Simulation summary

Compound, Symmetry, Case, Theory, Volume per atom [Å³ per atom]
ordered Sn0.125Si0.875C, "P3m1, #156", -, GFN1-xTB (tight binding), 11.5
B2NP, "P3m1, #156", (11-20)-plane biaxial strain: -1%, PET-MAD-S 1.6 (machine-learned potential), 8.7